formula & space group & functional & remark & result \\
\hline
B$_{6}$Hf$_{2}$Zr & P6/mmm & r²SCAN & metallic, and in good metals electrons carry most of the heat & electronic heat conductivity λ$_{e}$ at room temperature by the Wiedemann–Franz–Lorenz law 140 W/mK; ratio of bulk to shear moduli (K/G) 1.01; compressional wave velocity 7.86 km/s; shear wave velocity 5.13 km/s; average sound speed v$_{avg}$ 5.62 km/s; Debye temperature 776 K; minimum phonon thermal conductivity 2.2 W/mK \\
Hf$_{4}$N$_{5}$Zr & I4/m & r²SCAN & metallic, and in good metals electrons carry most of the heat & electronic heat conductivity λ$_{e}$ at room temperature by the Wiedemann–Franz–Lorenz law 41 W/mK; ratio of bulk to shear moduli (K/G) 1.73; compressional wave velocity 6.30 km/s; shear wave velocity 3.60 km/s; average sound speed v$_{avg}$ 4.00 km/s; Debye temperature 525 K; minimum phonon thermal conductivity 1.5 W/mK \\
Au$_{2}$CaLa & Fm-3m & r²SCAN & metallic, and in good metals electrons carry most of the heat & electronic heat conductivity λ$_{e}$ at room temperature by the Wiedemann–Franz–Lorenz law 33 W/mK; ratio of bulk to shear moduli (K/G) 3.02; compressional wave velocity 3.21 km/s; shear wave velocity 1.54 km/s; average sound speed v$_{avg}$ 1.73 km/s; Debye temperature 175 K; minimum phonon thermal conductivity 0.41 W/mK \\
LaZn$_{2}$ & Imma & r²SCAN & metallic, and in good metals electrons carry most of the heat & electronic heat conductivity λ$_{e}$ at room temperature by the Wiedemann–Franz–Lorenz law 8.9 W/mK; ratio of bulk to shear moduli (K/G) 2.68; compressional wave velocity 3.36 km/s; shear wave velocity 1.68 km/s; average sound speed v$_{avg}$ 1.88 km/s; Debye temperature 200 K; minimum phonon thermal conductivity 0.47 W/mK \\
CaHfSb & P4/nmm & r2SCAN+rVV10 & metallic, and in good metals electrons carry most of the heat & r²SCAN Wiedemann-Franz electronic thermal conductivity κ$_{el}$ at room temperature 29 W/mK; ratio of bulk to shear moduli (K/G) 1.67; compressional wave velocity 4.13 km/s; shear wave velocity 2.39 km/s; average sound speed v$_{avg}$ 2.65 km/s; Debye temperature 267 K; minimum phonon thermal conductivity 0.57 W/mK \\
L12 Pt$_{3}$Y & Pm-3m & r²SCAN & metallic, and in good metals electrons carry most of the heat & electronic heat conductivity λ$_{e}$ at room temperature by the Wiedemann–Franz–Lorenz law 51 W/mK; ratio of bulk to shear moduli (K/G) 2.46; compressional wave velocity 4.20 km/s; shear wave velocity 2.16 km/s; average sound speed v$_{avg}$ 2.41 km/s; Debye temperature 279 K; minimum phonon thermal conductivity 0.71 W/mK \\
AlPtZr & P-62m & r²SCAN & metallic, and in good metals electrons carry most of the heat & electronic heat conductivity λ$_{e}$ at room temperature by the Wiedemann–Franz–Lorenz law 12 W/mK; ratio of bulk to shear moduli (K/G) 3.06; compressional wave velocity 4.93 km/s; shear wave velocity 2.35 km/s; average sound speed v$_{avg}$ 2.65 km/s; Debye temperature 302 K; minimum phonon thermal conductivity 0.79 W/mK \\
ScTa2Ga4 & I4/mmm & r²SCAN & metallic, and in good metals electrons carry most of the heat & electronic heat conductivity λ$_{e}$ at room temperature by the Wiedemann–Franz–Lorenz law 24 W/mK; ratio of bulk to shear moduli (K/G) 1.72; compressional wave velocity 5.08 km/s; shear wave velocity 2.90 km/s; average sound speed v$_{avg}$ 3.23 km/s; Debye temperature 373 K; minimum phonon thermal conductivity 0.91 W/mK \\
Ruddlesden-Popper FeO$_{4}$Sr$_{2}$ & - & r2SCAN+U & metallic, and in good metals electrons carry most of the heat & electronic thermal conductivity at room temperature from the Wiedemann–Franz law (PBEsol) 12 W/mK; ratio of bulk to shear moduli (K/G) 1.78; compressional wave velocity 6.45 km/s; shear wave velocity 3.65 km/s; average sound speed v$_{avg}$ 4.06 km/s; Debye temperature 512 K; minimum phonon thermal conductivity 1.4 W/mK \\
BaZnGa6 & P4/mmm & r²SCAN & metallic, and in good metals electrons carry most of the heat & electronic heat conductivity λ$_{e}$ at room temperature by the Wiedemann–Franz–Lorenz law 37 W/mK; ratio of bulk to shear moduli (K/G) 1.76; compressional wave velocity 4.04 km/s; shear wave velocity 2.29 km/s; average sound speed v$_{avg}$ 2.55 km/s; Debye temperature 277 K; minimum phonon thermal conductivity 0.64 W/mK \\
Ru4Al3Ge & Pmmm & r²SCAN & metallic, and in good metals electrons carry most of the heat & electronic heat conductivity λ$_{e}$ at room temperature by the Wiedemann–Franz–Lorenz law 90 W/mK; ratio of bulk to shear moduli (K/G) 1.92; compressional wave velocity 6.65 km/s; shear wave velocity 3.69 km/s; average sound speed v$_{avg}$ 4.11 km/s; Debye temperature 516 K; minimum phonon thermal conductivity 1.4 W/mK \\
MoZn$_{6}$ & Fm-3m & r²SCAN & metallic, and in good metals electrons carry most of the heat & electronic heat conductivity λ$_{e}$ at room temperature by the Wiedemann–Franz–Lorenz law 13 W/mK; ratio of bulk to shear moduli (K/G) 2.10; compressional wave velocity 4.93 km/s; shear wave velocity 2.66 km/s; average sound speed v$_{avg}$ 2.97 km/s; Debye temperature 352 K; minimum phonon thermal conductivity 0.90 W/mK \\
ZrTi2B6 & P6/mmm & r²SCAN & metallic, and in good metals electrons carry most of the heat & electronic heat conductivity λ$_{e}$ at room temperature by the Wiedemann–Franz–Lorenz law 110 W/mK; ratio of bulk to shear moduli (K/G) 1.01; compressional wave velocity 10.7 km/s; shear wave velocity 7.02 km/s; average sound speed v$_{avg}$ 7.70 km/s; Debye temperature 1095 K; minimum phonon thermal conductivity 3.2 W/mK \\
TiCuGeSi & P4/nmm & r²SCAN & metallic, and in good metals electrons carry most of the heat & electronic heat conductivity λ$_{e}$ at room temperature by the Wiedemann–Franz–Lorenz law 29 W/mK; ratio of bulk to shear moduli (K/G) 1.56; compressional wave velocity 6.35 km/s; shear wave velocity 3.73 km/s; average sound speed v$_{avg}$ 4.14 km/s; Debye temperature 509 K; minimum phonon thermal conductivity 1.3 W/mK \\
Al$_{2}$LaZn$_{2}$ & I4/mmm & r²SCAN & metallic, and in good metals electrons carry most of the heat & electronic heat conductivity λ$_{e}$ at room temperature by the Wiedemann–Franz–Lorenz law 53 W/mK; ratio of bulk to shear moduli (K/G) 1.48; compressional wave velocity 5.31 km/s; shear wave velocity 3.17 km/s; average sound speed v$_{avg}$ 3.50 km/s; Debye temperature 386 K; minimum phonon thermal conductivity 0.89 W/mK \\
Cu$_{3}$Nb$_{4}$ & P6/mmm & r²SCAN & metallic, and in good metals electrons carry most of the heat & electronic thermal conductivity at room temperature from the Wiedemann–Franz law (PBEsol) 17 W/mK; ratio of bulk to shear moduli (K/G) 2.52; compressional wave velocity 5.60 km/s; shear wave velocity 2.85 km/s; average sound speed v$_{avg}$ 3.20 km/s; Debye temperature 384 K; minimum phonon thermal conductivity 1.0 W/mK \\
Bi$_{2}$CoHf$_{6}$ & P-62m & r²SCAN & metallic, and in good metals electrons carry most of the heat & electronic heat conductivity λ$_{e}$ at room temperature by the Wiedemann–Franz–Lorenz law 9.1 W/mK; ratio of bulk to shear moduli (K/G) 1.83; compressional wave velocity 3.95 km/s; shear wave velocity 2.22 km/s; average sound speed v$_{avg}$ 2.47 km/s; Debye temperature 266 K; minimum phonon thermal conductivity 0.61 W/mK \\
HfMn$_{2}$Si$_{2}$ & I4/mmm & r²SCAN & metallic, and in good metals electrons carry most of the heat & electronic thermal conductivity at room temperature from the Wiedemann–Franz law (PBEsol) 49 W/mK; ratio of bulk to shear moduli (K/G) 1.80; compressional wave velocity 5.96 km/s; shear wave velocity 3.37 km/s; average sound speed v$_{avg}$ 3.75 km/s; Debye temperature 461 K; minimum phonon thermal conductivity 1.2 W/mK \\
anti-Th3P4-type Nd$_{4}$Sb$_{3}$ & - & r2SCAN+rVV10 & metallic, and in good metals electrons carry most of the heat & r²SCAN Wiedemann-Franz electronic thermal conductivity κ$_{el}$ at room temperature 5.2 W/mK; ratio of bulk to shear moduli (K/G) 2.02; compressional wave velocity 3.87 km/s; shear wave velocity 2.11 km/s; average sound speed v$_{avg}$ 2.35 km/s; Debye temperature 225 K; minimum phonon thermal conductivity 0.46 W/mK \\
ZrTiAg & I4mm & r²SCAN & metallic, and in good metals electrons carry most of the heat & electronic heat conductivity λ$_{e}$ at room temperature by the Wiedemann–Franz–Lorenz law 31 W/mK; ratio of bulk to shear moduli (K/G) 2.43; compressional wave velocity 4.95 km/s; shear wave velocity 2.55 km/s; average sound speed v$_{avg}$ 2.86 km/s; Debye temperature 318 K; minimum phonon thermal conductivity 0.78 W/mK \\
Co$_{3}$Cu$_{3}$S$_{8}$ & R-3m & r²SCAN & metallic, and in good metals electrons carry most of the heat & electronic heat conductivity λ$_{e}$ at room temperature by the Wiedemann–Franz–Lorenz law 10 W/mK; ratio of bulk to shear moduli (K/G) 2.64; compressional wave velocity 5.98 km/s; shear wave velocity 3.00 km/s; average sound speed v$_{avg}$ 3.37 km/s; Debye temperature 403 K; minimum phonon thermal conductivity 1.1 W/mK \\
Ba3GaAlGe2 & Imm2 & r²SCAN & metallic, and in good metals electrons carry most of the heat & electronic heat conductivity λ$_{e}$ at room temperature by the Wiedemann–Franz–Lorenz law 7.2 W/mK; ratio of bulk to shear moduli (K/G) 1.56; compressional wave velocity 3.71 km/s; shear wave velocity 2.18 km/s; average sound speed v$_{avg}$ 2.42 km/s; Debye temperature 228 K; minimum phonon thermal conductivity 0.45 W/mK \\
C$_{2}$TaTi & R-3m & r²SCAN & metallic, and in good metals electrons carry most of the heat & electronic heat conductivity λ$_{e}$ at room temperature by the Wiedemann–Franz–Lorenz law 48 W/mK; ratio of bulk to shear moduli (K/G) 1.34; compressional wave velocity 7.77 km/s; shear wave velocity 4.76 km/s; average sound speed v$_{avg}$ 5.25 km/s; Debye temperature 711 K; minimum phonon thermal conductivity 2.0 W/mK \\
Ni$_{2}$Ge (dinickel germanide) & Pmmn & r²SCAN & metallic, and in good metals electrons carry most of the heat & electronic heat conductivity λ$_{e}$ at room temperature by the Wiedemann–Franz–Lorenz law 52 W/mK; ratio of bulk to shear moduli (K/G) 3.07; compressional wave velocity 5.35 km/s; shear wave velocity 2.55 km/s; average sound speed v$_{avg}$ 2.86 km/s; Debye temperature 375 K; minimum phonon thermal conductivity 1.1 W/mK \\